| Crystal | Space group | System | experiment | Theory | Remark | Result |
|---|---|---|---|---|---|---|
| SrCaSnO4 | Cmcm | - | - | PBEsol | doubtful | hole mass (harmonic mean over directions) 1.274 m_e |
| Sr2In3 | Fdd2 | (100) slab, 8.5 Å film | - | r²SCAN | - | mean distance to the nearest neighbour 3.128 Å; distance between the film's outermost nuclei 7.192 Å; shortest distance between two atoms 2.828 Å |
| TiTaNb2N4 | P4mm | - | - | PBEsol | - | elastic constant C33 545.6 GPa; elastic constant C44 111.0 GPa; Poisson's ratio (Hill average) 0.294; longitudinal speed of sound in a polycrystal 7.492 km/s; transverse speed of sound in a polycrystal 4.049 km/s; elastic Debye temperature 619.7 K |
| Sr3Sn5 | Cmcm | - | - | SCAN+rVV10 | doubtful: it includes the strain energy of another functional's geometry | formation energy -0.68 eV per atom |
| BaRh2Sn | P63/mmc | - | - | PBEsol | - | density of states within about 0.2 eV of the Fermi level 0.675 states/eV per atom |
| CrCdO6I | P312 | (11-20) slab, 5.1 Å film | - | PBEsol | not the ground state | electron affinity 5.16 eV |
| NaBiHf2O6 | R3 | neutral antisite sodium on the hafnium sublattice (site 2 of 2), 40-atom cell | - | r²SCAN | - | net spin moment of the cell 1 μB; largest spin moment on one atom 0.204 μB |
| Ti4Co2Al5 | P2/m | - | - | rVV10 | - | computed band gap 0.00 eV |
| Ta5NbN3 | R3 | Sb substituting for Ta (site 3 of 3), 1 in 20 | - | PET-MAD-S 1.6 (machine-learned potential) | - | substitution energy 2.83 eV |
| Y3LuS3O4 | Amm2 | - | - | r²SCAN | - | mean electron effective mass 0.36 electron masses |
| Fe3CoPt4 | P4/mmm | (110) slab, 5.7 Å film | - | WC | - | work function 4.79 eV |
| Y8NSe3S3 | R-3m | - | - | HISS | - | density of states within about 0.4 eV of the Fermi level 0.281 states/eV per atom |
| Ni7Sn | Fm-3m | - | - | PBEsol | - | lattice constant a 7.157 Å |
| Cd5ZnS3Se3 | Pm | neutral Cd interstitial, 24-atom cell, from the pure elements | - | WC | doubtful: it includes the strain energy of another functional's geometry | formation energy 2.17 eV |
| Cs2SnCl4Br2 | I4/mmm | (100) slab, 7.5 Å film | - | N12 | - | ionization potential 6.70 eV |
| C15 TaV2 | - | titanium atom occupying a vanadium lattice site, 1 in 16 | - | HSE06 | - | substitution energy 0.91 eV |
| FeCoGa | I4mm | (100) surface, 7.1 Å film | - | BEEF-vdW | doubtful: it includes the strain energy of another functional's geometry | surface energy 2.01 J/m² |
| B5N4P | I-4m2 | - | - | PBEsol | doubtful: the average over energy may be far from the value at the Fermi level itself, and can even change the other way | density of states within about 0.4 eV of the Fermi level 0.021 states/eV per atom |
| Rh8Pt | - | (110)-oriented film, about 11 Å thick ({100} on the underlying cubic axes) | - | optB88-vdW | - | work function 5.48 eV |
| Ta6Mo | R-3 | (10-10) slab, 10.5 Å film | - | HSE06 | doubtful: it includes the strain energy of another functional's geometry | surface energy 2.95 J/m² |
| Ta2O5 (ditantalum pentoxide) | C2/m | - | Ta2O5 (phase not stated): band gap 4.0 eV | HSE06 | - | computed band gap 4.73 eV |
| Mg2PdSn2 | - | (101)-oriented film, about 9 Å thick (on the ordered crystal's own axes) | - | PBEsol | - | work function 3.83 eV |
| TiRhPdCu | Pmmm | neutral antisite titanium on the copper sublattice, 32-atom cell | - | SOGGA11 | - | density of states within about 0.4 eV of the Fermi level 0.592 states/eV per atom |
| monoclinic InVO4 | C2/m | Cu substituting for In (site 1 of 2), 1 in 4 | - | PBEsol | - | net spin moment of the cell 2 μB; largest spin moment on one atom 0.880 μB |
| WMo3P6As2 | Cm | O substituting for P (site 2 of 6), 1 in 18 | - | BEEF-vdW | - | density of states within about 0.4 eV of the Fermi level 0.267 states/eV per atom |
| Al4PAsSb2 | I-4 | neutral As vacancy, 40-atom cell, from the pure elements | - | r²SCAN | - | formation energy 4.15 eV |
| Mg2Zn2S3Te | P3m1 | neutral fluorine in an interstitial position, 32-atom cell | - | PBE0 | doubtful | computed widest gap near the Fermi level 1.106 eV; net spin moment of the cell 0.000 μB; largest spin moment on one atom 0.000 μB |
| YPdAs2 | C2/m | gold atom occupying a palladium lattice site, 1 in 8 | - | PBEsol | doubtful: this method may have relaxed the cell to another structure than the given one | density of states within about 0.4 eV of the Fermi level 0.619 states/eV per atom |
| Ta2Ru3IrAl2 | P4mm | (110) surface, 8.7 Å film | - | PBEsol | - | surface energy 2.34 J/m² |
| Cu3Al2Te6 | R3 | - | - | r²SCAN | - | formation energy -0.27 eV per atom |
| Sr3SiCl2 | C2/m | selenium atom occupying a chlorine lattice site, 1 in 10 | - | LDA | doubtful: it includes the strain energy of another functional's geometry | substitution energy 0.14 eV |
| Ru4Zn2GaGe | P4/mmm | neutral antisite ruthenium on the germanium sublattice, 32-atom cell, from the pure elements | - | r²SCAN | - | formation energy 1.84 eV |